First-principles data

Task: estimate the PBEsol result for the S_N–V_N center in rock-salt ZrN (space group Fm-3m, No. 225) (in the lowest-energy configuration along its migration path) (remark: a rival form or path lies close; not checked against measurements).
Answer: lowest principal value of the force dipole tensor (positive when it dilates the crystal) 17.4 eV, median of the three elastic dipole tensor eigenvalues (positive when the crystal tends to expand) 18.2 eV and highest principal component of the elastic dipole tensor, P_max (positive for expansion of the host) 19.4 eV

Q: What does HSEsol give for Fe_Si in alpha-quartz SiO2 (lowest formation energy configuration for each q) (remark: the supercell may bias an open shell's anisotropy; not checked against measurements)?
A: The lowest diagonal component of the elastic dipole tensor in its principal axes, for charge state -1 and a Fermi level at the valence band edge (positive if it swells the crystal) is 0.7 eV, the middle eigenvalue of the elastic dipole tensor, charge state -1, EF at the valence band maximum (positive for lattice expansion) is 1.5 eV and the largest eigenvalue of the defect force-dipole tensor at charge -1, with the Fermi level at the valence band edge (positive when the defect expands the lattice) is 5.9 eV.

Q: What does HSE06 give for V_Al in wurtzite AlN (lowest formation energy configuration for each q) (remark: not checked against measurements)?
A: The lowest diagonal component of the elastic dipole tensor in its principal axes, for charge state -1 and a Fermi level at the valence band edge (positive if it swells the crystal) is -2.7 eV, the middle eigenvalue of the elastic dipole tensor, charge state -1, EF at the valence band maximum (positive for lattice expansion) is 8.5 eV and the largest eigenvalue of the defect force-dipole tensor at charge -1, with the Fermi level at the valence band edge (positive when the defect expands the lattice) is 11.9 eV.

Q: What does DD-r2SCAN give for the V_Hf–Li_i center in monoclinic HfO2 (lowest formation energy configuration for each q) (remark: not checked against measurements)?
A: The lowest diagonal component of the elastic dipole tensor in its principal axes, for charge state -1 and a Fermi level at the valence band edge (positive if it swells the crystal) is -6.4 eV, the middle eigenvalue of the elastic dipole tensor, charge state -1, EF at the valence band maximum (positive for lattice expansion) is 1.6 eV and the largest eigenvalue of the defect force-dipole tensor at charge -1, with the Fermi level at the valence band edge (positive when the defect expands the lattice) is 10.7 eV.

Task: estimate the HSE06 result for Mo_i in Si-I (lowest formation energy configuration for each q).
Answer: lowest diagonal component of the elastic dipole tensor in its principal axes, for charge state +1 and a Fermi level at the valence band edge (positive if it swells the crystal) 3.0 eV, middle eigenvalue of the elastic dipole tensor, charge state +1, EF at the valence band maximum (positive for lattice expansion) 3.0 eV and largest eigenvalue of the defect force-dipole tensor at charge +1, with the Fermi level at the valence band edge (positive when the defect expands the lattice) 3.3 eV

Q: What does RPBE give for Sn_Ni in MnP-type NiSi (remark: not checked against measurements)?
A: The lowest principal value of the force dipole tensor (positive when it dilates the crystal) is 13.6 eV, the median of the three elastic dipole tensor eigenvalues (positive when the crystal tends to expand) is 18.7 eV and the highest principal component of the elastic dipole tensor, P_max (positive for expansion of the host) is 21.0 eV.

Task: estimate the HSE06 result for the As_N–B_Ga center in wurtzite GaN (lowest formation energy configuration for each q) (remark: not checked against measurements).
Answer: lowest diagonal component of the elastic dipole tensor in its principal axes, for charge state +2 and a Fermi level at the valence band edge (positive if it swells the crystal) 2.2 eV, middle eigenvalue of the elastic dipole tensor, charge state +2, EF at the valence band maximum (positive for lattice expansion) 9.1 eV and largest eigenvalue of the defect force-dipole tensor at charge +2, with the Fermi level at the valence band edge (positive when the defect expands the lattice) 19.1 eV

Q: What does DD-r2SCAN give for Si_i in zinc-blende SiC (lowest formation energy configuration for each q) (remark: not checked against measurements)?
A: The lowest diagonal component of the elastic dipole tensor in its principal axes, for charge state +3 and a Fermi level at the valence band edge (positive if it swells the crystal) is 11.8 eV, the middle eigenvalue of the elastic dipole tensor, charge state +3, EF at the valence band maximum (positive for lattice expansion) is 13.3 eV and the largest eigenvalue of the defect force-dipole tensor at charge +3, with the Fermi level at the valence band edge (positive when the defect expands the lattice) is 13.3 eV.

Task: estimate the DD-r2SCAN result for Al on Ga's site next to interstitial O in InGaZnO4 (space group P2/m) (with its cations ordered, in its lowest form at each charge) (remark: not checked against measurements).
Answer: lowest principal elastic dipole moment at charge 0 (positive sign: defect expands the lattice) 3.5 eV, second-largest principal component of the elastic dipole tensor for charge state 0 (positive if the defect expands the lattice) 3.7 eV and maximum eigenvalue of the elastic dipole tensor Pij for q = 0 (positive = expansive) 14.3 eV

Task: estimate the r2SCAN result for O on As's site in CuAu-I ordered InGaAs2 (space group P-4m2) (an ordered alloy, in its lowest form at each charge) (remark: not checked against measurements).
Answer: lowest diagonal component of the elastic dipole tensor in its principal axes, for charge state +1 and a Fermi level at the valence band edge (positive if it swells the crystal) -10.0 eV, middle eigenvalue of the elastic dipole tensor, charge state +1, EF at the valence band maximum (positive for lattice expansion) -7.5 eV and largest eigenvalue of the defect force-dipole tensor at charge +1, with the Fermi level at the valence band edge (positive when the defect expands the lattice) 3.4 eV

Task: estimate the r2SCAN result for the N_O–Si_Ga center in β-Ga2O3 (space group C2/m, No. 12) (lowest formation energy configuration for each q) (remark: not checked against measurements).
Answer: lowest principal elastic dipole moment at charge 0 (positive sign: defect expands the lattice) -5.8 eV, second-largest principal component of the elastic dipole tensor for charge state 0 (positive if the defect expands the lattice) -5.1 eV and maximum eigenvalue of the elastic dipole tensor Pij for q = 0 (positive = expansive) -1.1 eV

Q: What does HSE06 give for Co on Al's site in α-Al2O3 (space group R-3c) (in its lowest form at each charge) (remark: the supercell may bias an open shell's anisotropy; not checked against measurements)?
A: The lowest diagonal component of the elastic dipole tensor in its principal axes, for charge state -1 and a Fermi level at the valence band edge (positive if it swells the crystal) is 2.9 eV, the middle eigenvalue of the elastic dipole tensor, charge state -1, EF at the valence band maximum (positive for lattice expansion) is 12.8 eV and the largest eigenvalue of the defect force-dipole tensor at charge -1, with the Fermi level at the valence band edge (positive when the defect expands the lattice) is 12.8 eV.

Task: estimate the HSE06 result for the B_Si–H_i center in β-Si3N4 (lowest formation energy configuration for each q) (remark: not checked against measurements).
Answer: lowest principal elastic dipole moment at charge 0 (positive sign: defect expands the lattice) -10.6 eV, second-largest principal component of the elastic dipole tensor for charge state 0 (positive if the defect expands the lattice) -3.4 eV and maximum eigenvalue of the elastic dipole tensor Pij for q = 0 (positive = expansive) 5.9 eV